DFT results

When TiC/HfO2/SiO2 (t_HfO2 = 1.8 nm, t_SiO2 = 0.74 nm, O plane with 1 N) is calculated with DFT (PBE), the separation work is 4.79 J m-2.
When Ni Σ5(310) with B and Nb is calculated with PBE, the separation work is 4.45 J m-2, the segregation energy E_seg is -1.17 eV per solute and the embrittling energy is -0.554 eV per solute.